Simulation summary

formula & space group & functional & mean atomic volume [A^3/atom] \\
\hline
Cu$_2$Te$_2$Se & C2/m & r2SCAN & 22.1 \\
ScTi$_2$B$_6$ & P6/mmm & r2SCAN & 9.0 \\